Simulation summary

According to rev-vdW-DF2, a SnSSe (S-Sn-Se from the bottom) on SnS2 bilayer in AbC CbA stacking (stacking notation starts at the bottom, capitals mark anions, common in-plane lattice imposed on the layers) (remark: not checked against measurements) has an electrostatic potential jump from the vacuum below to the vacuum above of 323.7 mV.
At the rev-vdW-DF2 level, a bilayer of GaSe-type GaInS2 (S-Ga-In-S from the bottom) on SnSe2 in AbC AccA stacking (stacking notation starts at the bottom, capitals mark anions, common in-plane lattice imposed on the layers) (remark: not checked against measurements) shows an electrostatic potential jump from the vacuum below to the vacuum above of -243.6 mV, an interlayer shear frequency ωS in the rigid-layer model of 13.8 cm^-1 and a rigid-layer breathing mode frequency of 27.5 cm^-1.